First-principles data

crystal & case & method & remark & Δz above the uppermost heavy atom of the adsorbate-free surface [Å] \\
\hline
zinc-blende ZnS(110) with a monolayer of H2S (one per top-layer Zn) that is one-third dissociated to SH and H & F atom (in F5W; bonded to W; F-W 1.86 Å; one of 4 alike) of the adsorbed product of the step S-H* + WF6 → S-WF5* + HF, adsorbate coverage of 0.82 per nm² & r2SCAN+rVV10 & the surface is metastable, as it has a lower form; the product may have lower forms & 2.4 \\
amorphous HfO2 with 6.7 F per nm² & F atom (in a molecule with no bond to the surface) of intact adsorbed F2, coverage 0.84 per nm² & r2SCAN+rVV10 & one small patch, and a learned potential made the glass; the surface is metastable, as it has a lower form; partly dissociated, with a bond stretched by over 18%; at best metastable, as a reacted form is lower & -0.9 \\
bare cubic TaN(100), distorted & N atom (bonded to 2 C and Hf, and to Ta of the surface; N-C 1.47 to 1.48 Å, N-Hf 2.13 Å, N-surface Ta 2.37 Å) of intact adsorbed Hf(NEtMe)4, coverage 0.65 per nm² & r2SCAN+rVV10 & the thin slab distorts; the surface is metastable, as it has a lower form & 1.7 \\
hydroxylated α-Al2O3(0001) surface with 15.3 bridging OH groups per nm² & Al atom (in C2H5Al; bonded to C, and to 3 O of the surface) of the adsorbed product of the step O-H* + O-AlEt2* → (O)2AlEt* + C2H6 (earlier: AlEt3 monomer binds at O-H and loses Et as C2H6), adsorbate coverage of 0.73 per nm² & r2SCAN+rVV10 & the product may have lower forms & 0.7 \\
(2×2)-O_fcc/Ir(111) at θ_O = 0.25 & F atom (bonded to Ta; F-Ta 1.88 Å) of intact adsorbed TaF5, adsorbate coverage of 0.98 per nm² & r2SCAN+rVV10 & a bond of the surface opens & 2.9 \\